formula; symmetry; case; functional; remark; result; experiment
SrCaLi2P2; P-3m1; -; PBEsol; -; atomic volume 20 Å^3/atom; -
CrAu5; P4/mmm; -; MACE-MPA-0 (machine-learned potential); not the ground state; K0 127 GPa; -
La6P2Se3S; C2; -; r2SCAN; -; near-Fermi-level density of states (DOS, window half-width ≈ 0.4 eV) 0.461 states/eV per atom; -
Mg2ScZrAu2In2; P-4m2; -; vdW-DF3-opt2; -; near-Fermi-level density of states (DOS, window half-width ≈ 0.2 eV) 0.358 states/eV per atom; -
BaRaSe2; Pmmm; superlattice period 3 + 3; PBEsol; doubtful; effective mass of electrons 0.41 m₀; -
ordered ReAs1.5P2.5; P1; -; HSE06; -; theoretical band gap Eg 0.5 eV; -
MgHg2Se3; Cm; -; PBEsol; doubtful: it relaxed to a cell whose proportions differ from the given one's by over 8%; atomic volume 28 Å^3/atom; -
PbRuTeO6; P312; -2% biaxial strain in the (0001) plane; SOGGA; -; "max. atomic spin moment ms 1.377 Bohr magnetons; E(ε) − E(0) 9.678 meV atom⁻¹; mean in-plane normal stress in the tension-positive convention -5.381 GPa"; -
NaAlPH; P63mc; pressure: 7.5 GPa; HSE06; -; theoretical direct gap Eg,dir 3.878 eV; -
InGa4N5; I-4m2; -; HSE06; -; theoretical band gap Eg 2.2 eV; In0.20Ga0.80N (alloy, P63mc): band gap = 2.4 eV (film, 298 K, n-type, corrected for Fermi energy using interpolated electron mass, resonant Raman scattering)
HfTi2S6; P-31m; -; TPSS; -; theoretical band gap Eg 0.4 eV; -
Na6In2As3P; Cm; -; PBEsol; -; hole effective mass (harmonic mean over directions) 0.185 m₀; -
NiPtPd8Bi2; C2/m; -; PET-MAD-S 1.6 (machine-learned potential); -; lowest Γ-point phonon frequency excluding acoustic modes (imaginary reported as negative) 62.99 cm^-1; -
LaYNb4Ru6; I4/mmm; -; HSE06; -; atomic volume 17 Å^3/atom; -
Sr2Pd3; Immm; -; PBEsol; -; lowest Γ-point phonon frequency excluding acoustic modes (imaginary reported as negative) 77.36 cm^-1; -
Ba2ZnH6; P-3m1; -; AFQMC; -; cohesive energy of the solid 2.563 eV per atom; -